Simulation summary

| formula | case | method | shortest Bi-I distance (center to ligand) [Å] | longest Bi-I distance (center to ligand) [Å] | smallest I-Bi-I angle [degrees] | largest I-Bi-I angle [degrees] |
|---|---|---|---|---|---|---|
| gaseous BiI3⁻ | doublet, anion of: bismuth triiodide | ωB97X-D3(BJ) | 2.783 | 2.975 | 100 | 160 |